monoclinic Ba$_2$SrHgO$_4$ (barium strontium mercury oxide) (P2/m) by GGA-PBEsol (remark: doubtful) → mean distance to the nearest neighbour 2.337 Å, lattice constant b 3.960 Å, mean distance from the Sr site to its 2 nearest neighbours 2.397 Å